First-principles data

We ran HSE on C6H18Cr2N12 (space group R-3, No. 148) (remark: doubtful) and found that its hole mass (harmonic mean over directions) is 6.237 m_e.

When Pb3CdSe2Te2 (space group R-3m, No. 166) (in the unit cell of Pb3ZnSe2Te2) is calculated with r²SCAN, the hole mass (harmonic mean over directions) is 0.349 m_e.

When Cs2AlInC4O12 (space group P-1, No. 2) is calculated with SCAN (remark: doubtful), the hole mass (harmonic mean over directions) is 5.144 m_e.

We ran MS0 on N (space group Immm, No. 71) (at 6 GPa) (remark: doubtful) and found that its hole mass (harmonic mean over directions) is 3.034 m_e.

We ran r2SCAN+D3(BJ) on XeC2O4F2 (space group C2/m, No. 12) ((100) biaxial strain, ε = -1.5%) (remark: doubtful) and found that its hole mass (harmonic mean over directions) is 5.482 m_e.

We ran MS-PBEl on Cd3Zn3Se5Te (space group P3m1, No. 156) (+1.6% biaxial (0001) strain at constant perpendicular cell length) and found that its hole mass (harmonic mean over directions) is 0.283 m_e, its energy relative to the unstrained cell is 3.648 meV/atom and its mean in-plane stress, positive in tension is 1.478 GPa.

When Mg2WO5 (space group Cmcm, No. 63) is calculated with mTASK, the hole mass (harmonic mean over directions) is 1.796 m_e and the median energy of the optical transitions is 7.514 eV.

When CdGeTeO6 (space group P312, No. 149) is calculated with GGA-PBEsol (remark: doubtful), the hole mass (harmonic mean over directions) is 1.217 m_e.

When W3MoO12 (space group I4mm) (+1% biaxial strain in the (110) plane) is calculated with r²SCAN (remark: doubtful), the hole mass (harmonic mean over directions) is 1.604 m_e.

We ran optB88-vdW on BaCu2O2 (space group I41/amd) (+1% uniaxial strain along [100]) and found that its hole mass (harmonic mean over directions) is 0.915 m_e.

We ran rev-vdW-DF2 on NiPdSn2S6 (space group Cm, No. 8) (in the unit cell of PdPtSn2S6) and found that its hole mass (harmonic mean over directions) is 2.237 m_e.

We ran SCAN on B4NPAs2 (space group P-4m2, No. 115) and found that its hole mass (harmonic mean over directions) is 0.280 m_e and its median energy of the optical transitions is 6.706 eV.

When Pb2Hg2SeTe3 (space group P-4m2, No. 115) is calculated with MS1, the hole mass (harmonic mean over directions) is 0.406 m_e.

When GaLuO3 (space group Cmcm) is calculated with TASK, the hole mass (harmonic mean over directions) is 1.258 m_e.

We ran GAM on C8H9NOTe (space group P-1, No. 2) (at 1.5 GPa) (remark: doubtful) and found that its hole mass (harmonic mean over directions) is 3.219 m_e.

We ran r²SCAN on La2Zr2O7 (space group C2/m, No. 12) (+3% biaxial (001) strain at constant perpendicular cell length) (remark: doubtful) and found that its hole mass (harmonic mean over directions) is 1.977 m_e.

We ran SCAN+rVV10 on NaBaAgTiS4 (space group I-4, No. 82) and found that its hole mass (harmonic mean over directions) is 0.744 m_e.

When anatase TiO2 is calculated with mBEEF, the hole mass (harmonic mean over directions) is 1.523 m_e. In experiments on it, the hole mass is 0.8 m_e (anatase, 298 K).

When zincblende MgTe (at 4.5 GPa) is calculated with BLYP, the hole mass (harmonic mean over directions) is 0.439 m_e.

We ran optPBE-vdW on CdPb4Se5 (space group I4/mmm, No. 139) and found that its hole mass (harmonic mean over directions) is 0.273 m_e.

When Ag3InP2O8 (space group C2/m, No. 12) is calculated with DFT-LDA, the hole mass (harmonic mean over directions) is 2.490 m_e.

When Ne (space group Fm-3m, No. 225) is calculated with r2SCAN+D3(BJ) (remark: doubtful: two programs disagree under rVV10), the hole mass (harmonic mean over directions) is 5.431 m_e.

When α-GaTe is calculated with r2SCAN+D3(BJ), the hole mass (harmonic mean over directions) is 0.371 m_e. In the lab, it shows a hole mass of 1.34 m_e (monoclinic).

We ran DFT-LDA on C6H3Cl3 (space group C2/c, No. 15) (at 2 GPa) and found that its hole mass (harmonic mean over directions) is 1.583 m_e.

When 21R-SiC (at 4 GPa) is calculated with GGA-PBEsol, the hole mass (harmonic mean over directions) is 0.632 m_e. Experiment gives SiC (6H, P63mc) at ambient pressure a hole mass of 1 m_e.

We ran r²SCAN on zinc-blende InP (space group F-43m, No. 216) and found that its hole mass (harmonic mean over directions) is 0.166 m_e. Experimentally, it has a hole mass of 0.4 m_e (298 K).

We ran GGA-PBEsol on Ca6MoW3O18 (space group R3) (remark: doubtful) and found that its hole mass (harmonic mean over directions) is 6.593 m_e.

When Ga2AlPSe3 (space group Cm, No. 8) is calculated with LAK, the hole mass (harmonic mean over directions) is 0.914 m_e.

When C6Al2Cl10N2S4 (space group P-1, No. 2) (at 0.5 GPa) is calculated with rVV10, the hole mass (harmonic mean over directions) is 2.659 m_e.

When ZnNbVO6 (space group Cm, No. 8) is calculated with DFT-LDA, the hole mass (harmonic mean over directions) is 1.708 m_e.

We ran r²SCAN on MgCd2HgSTe3 (space group Pm, No. 6) and found that its hole mass (harmonic mean over directions) is 0.210 m_e.

When P2TeSeS (space group C2/m, No. 12) is calculated with r2SCAN+D3(BJ), the hole mass (harmonic mean over directions) is 0.424 m_e.